r2SCAN meta-GGA run on Fe3Co4Ge [P4/mmm] finished: D(E) averaged from about 0.4 eV below to about 0.4 eV above EF = 0.329 states/eV per atom, spin polarisation in the vicinity of the Fermi level = -8.34 %, max. atomic spin moment ms = 3.157 Bohr magnetons
DFT (PBEsol) run on Co3Ni4Cu [P2/m], neutral C_i center, 32-atom cell finished: D(E) averaged from about 0.4 eV below to about 0.4 eV above EF = 1.224 states/eV per atom, spin polarisation in the vicinity of the Fermi level = -60.50 %, M_tot per cell = 26.23 Bohr magnetons, max. atomic spin moment ms = 1.694 Bohr magnetons
DFT (PBEsol) run on Zr6Pb2O [P4/mnc], neutral v_Zr center (site 1 of 2), 36-atom cell finished: D(E) averaged from about 0.4 eV below to about 0.4 eV above EF = 0.805 states/eV per atom
rVV10 run on SnPt2S2Se4 [C2/m] (remark: doubtful: the average over energy may be far from the value at the Fermi level itself, and can even change the other way) finished: D(E) averaged from about 0.4 eV below to about 0.4 eV above EF = 0.165 states/eV per atom
HISS run on YZrP2 [R-3m] finished: D(E) averaged from about 0.4 eV below to about 0.4 eV above EF = 0.296 states/eV per atom
r2SCAN meta-GGA run on BaPtBi [P-6m2] finished: D(E) averaged from about 0.4 eV below to about 0.4 eV above EF = 0.641 states/eV per atom
vdW-DF2 run on Hf2Ti3Al2C3 [R-3m], neutral C vacancy (next to 6 Ti), 40-atom cell finished: D(E) averaged from about 0.4 eV below to about 0.4 eV above EF = 0.433 states/eV per atom
rVV10 run on ordered PtS0.4Se0.6Te [P3m1], Sb_Te center (site 4 of 5), 1 in 15 finished: D(E) averaged from about 0.4 eV below to about 0.4 eV above EF = 0.348 states/eV per atom
BEEF-vdW run on BaPdSn3 [I4mm], neutral Pd_i center, 25-atom cell finished: D(E) averaged from about 0.4 eV below to about 0.4 eV above EF = 0.339 states/eV per atom
r2SCAN meta-GGA run on Ta2V3Sn [P6_3/mmc], Ga_Sn center, 16.7% Ga finished: D(E) averaged from about 0.4 eV below to about 0.4 eV above EF = 1.083 states/eV per atom
HISS run on Sc2Mn2PbSi [Imma] finished: D(E) averaged from about 0.4 eV below to about 0.4 eV above EF = 0.282 states/eV per atom, spin polarisation in the vicinity of the Fermi level = -44.98 %, max. atomic spin moment ms = 4.333 Bohr magnetons, mixing enthalpy with respect to P4/nmm ScMnPb and P4/nmm ScMnSi = 54.05 meV/atom
HSE06 hybrid DFT run on ordered Sr2PtCd3Al2.5Ga1.5 [Fmm2] finished: D(E) averaged from about 0.4 eV below to about 0.4 eV above EF = 0.361 states/eV per atom
r2SCAN meta-GGA run on Au5Ag4Zn4 [P-1], neutral v_Au center (next to 8 Au and 4 Zn), 26-atom cell finished: D(E) averaged from about 0.4 eV below to about 0.4 eV above EF = 0.299 states/eV per atom
MS1 run on TaPd5Al [P4/mmm], neutral Pd vacancy (12-fold site), 28-atom cell finished: D(E) averaged from about 0.4 eV below to about 0.4 eV above EF = 0.353 states/eV per atom
HSE06 hybrid DFT run on YAuGa6 [P4/mmm], Li_Au center, 1 in 4 finished: D(E) averaged from about 0.4 eV below to about 0.4 eV above EF = 0.215 states/eV per atom
HSE06 hybrid DFT run on pentatitanium trisilicide [I4/mcm] finished: D(E) averaged from about 0.4 eV below to about 0.4 eV above EF = 0.734 states/eV per atom
r²SCAN+rVV10 run on ScIrCoGa [F-43m] finished: D(E) averaged from about 0.4 eV below to about 0.4 eV above EF = 0.311 states/eV per atom
r²SCAN+rVV10 run on molybdenum hemicarbide [P-31m] finished: D(E) averaged from about 0.4 eV below to about 0.4 eV above EF = 0.628 states/eV per atom
DFT (PBEsol) run on Ir18FeSn17 [R3m] finished: D(E) averaged from about 0.4 eV below to about 0.4 eV above EF = 0.482 states/eV per atom, spin polarisation in the vicinity of the Fermi level = -3.16 %, max. atomic spin moment ms = 3.083 Bohr magnetons
WC run on niobium gallium carbide MAX phase, Fe_Ga center, 12.5% Fe finished: D(E) averaged from about 0.4 eV below to about 0.4 eV above EF = 0.420 states/eV per atom, spin polarisation in the vicinity of the Fermi level = -2.47 %, max. atomic spin moment ms = 2.769 Bohr magnetons
r2SCAN meta-GGA run on Mg2YSnN [P4/mmm], neutral Mg_Y center, 30-atom cell finished: D(E) averaged from about 0.4 eV below to about 0.4 eV above EF = 0.121 states/eV per atom
r2SCAN meta-GGA run on V3Mn2Fe [P4/mmm] (remark: doubtful) finished: D(E) averaged from about 0.4 eV below to about 0.4 eV above EF = 0.511 states/eV per atom, spin polarisation in the vicinity of the Fermi level = 19.08 %, max. atomic spin moment ms = 2.899 Bohr magnetons
MS0 run on SbTe5 [P2/m], neutral Te vacancy (next to 6 Te), 48-atom cell finished: D(E) averaged from about 0.4 eV below to about 0.4 eV above EF = 0.444 states/eV per atom
HSE06 hybrid DFT run on BaPdCuSb2 [P4/nmm] finished: D(E) averaged from about 0.4 eV below to about 0.4 eV above EF = 0.330 states/eV per atom
DFT-LDA run on AuCu14Zn [Amm2], neutral v_Cu center (site 1 of 7), 48-atom cell finished: D(E) averaged from about 0.4 eV below to about 0.4 eV above EF = 0.292 states/eV per atom
DFT (PBEsol) run on NaSrTa2O6 [Cmmm], neutral v_O center (site 1 of 3), 30-atom cell finished: D(E) averaged from about 0.4 eV below to about 0.4 eV above EF = 0.202 states/eV per atom
r2SCAN meta-GGA run on Y2Rh3Cu [R-3m] finished: D(E) averaged from about 0.4 eV below to about 0.4 eV above EF = 0.695 states/eV per atom
DFT (PBEsol) run on TiMo3Ge7Si [Pm], neutral v_Ge center (next to 2 Ge, 2 Mo and 2 Ti), 24-atom cell finished: D(E) averaged from about 0.4 eV below to about 0.4 eV above EF = 0.544 states/eV per atom
HSE06 hybrid DFT run on LaYAuSi3 [Fmmm], Zn substituting for Au, 1 in 4 finished: D(E) averaged from about 0.4 eV below to about 0.4 eV above EF = 0.278 states/eV per atom
r²SCAN+D3(BJ)-ATM+SOC run on Mg3Y3PdCuGa [P3] finished: D(E) averaged from about 0.4 eV below to about 0.4 eV above EF = 0.686 states/eV per atom
MS-PBEl run on L12 Fe3Ga, W_Ga center, 1 in 8 finished: D(E) averaged from about 0.4 eV below to about 0.4 eV above EF = 0.562 states/eV per atom, spin polarisation in the vicinity of the Fermi level = -42.34 %, M_tot per cell = 54.16 Bohr magnetons, max. atomic spin moment ms = 2.381 Bohr magnetons
r²SCAN+SOC run on Sr2Zn3InAl4 [P-4m2], neutral Sr_Al center (site 1 of 3), 30-atom cell finished: D(E) averaged from about 0.4 eV below to about 0.4 eV above EF = 0.342 states/eV per atom